First-principles data

AlN in P63mc, no. 186, ordered alloy with Y substituting for 1 of 2 Al atoms, wurtzite phase, neutral P3m1 AlYN2 cell with complete (0001) layers of Y, sheared on the (10-10) plane in the [-12-10] direction, remaining stresses relaxed to zero by HSE06 on r2SCAN geometries (remark: not checked against measurements; earlier instabilities weren't tested) -> τ_ideal (est. at r2SCAN γ_peak) 5.42 GPa
W in Im-3m, no. 229, sheared along [11-1] on (112), cell otherwise free to relax by RPBE (remark: the same calculation in r2SCAN missed its lab check; in r2SCAN an instability sets in before the peak) -> ideal shear strength τ_max (first peak of true stress vs. strain) 25.2 GPa
SiC in P63mc, 4H polytype, in shear on (10-10) along [-12-10], other stresses relaxed by r2SCAN meta-GGA (remark: this method missed its lab check) -> ideal shear strength τ_max (first peak of true stress vs. strain) 38.9 GPa, normalized ideal shear strength τ_max/G 0.185
Si in Fd-3m, no. 227, ordered alloy with B substituting for 1 of 32 Si atoms, Si31B (I-43m), uncharged cell, pure shear stress on (111) along [11-2], other stresses zero by DFT (PBEsol) (remark: not checked against measurements; earlier instabilities weren't tested) -> ideal shear strength τ_max (first peak of true stress vs. strain) 6.82 GPa, shear strain (engineering) at peak stress 28 %, Δτ_ideal/τ_ideal(pure host) 1.8 %